With DFT-r2SCAN, we obtain for rhombohedral Ti2TaMo2 (R-3m, rhombohedral) an ε_1 at 633 nm of 0.42 and an imaginary permittivity ε″ at 633 nm of 22.

With DFT-r2SCAN, we obtain for cubic NiCu3 (Fm-3m, cubic) a small-sphere absorption in water over the 400–700 nm range of 20 μm²/μm³ and a small-sphere absorption in water over the 700–1350 nm range of 4.4 μm²/μm³.

With DFT-r2SCAN, we obtain for K2Pd3Ag (R-3m) an electric field gradient V_zz at K of -0.33 ×10²¹ V/m², a η_Q(K) of 0.00, an unsigned quadrupole coupling constant (QCC) of K of 0.479 MHz, a max. NQR freq. (K) of 0.240 MHz, an electric field gradient V_zz at Pd of -7.07 ×10²¹ V/m² and a η_Q(Pd) of 0.73.

Calculations on orthorhombic WO2F2 (Cmcm, orthorhombic) with r2SCAN+rVV10 yield a C11 of 203 GPa, a C12 of 89.0 GPa, a C13 of 8.6 GPa, a C22 of 196 GPa, a C23 of 10.9 GPa and a C33 of 42.7 GPa.